DFT results

We ran r2SCAN on Cd4GeS5 [I4/mmm] (remark: doubtful: differences from other cells or methods may come from unequal k-meshes, smearings or other settings; without LO-TO splitting) and found that its highest optical phonon frequency at Γ is 258 cm⁻¹.